DFT results

Calculations on OsCsF6 (No. 166) with PBEsol+U (remark: without LO-TO splitting) yield a highest optical phonon frequency at Γ of 672 cm⁻¹.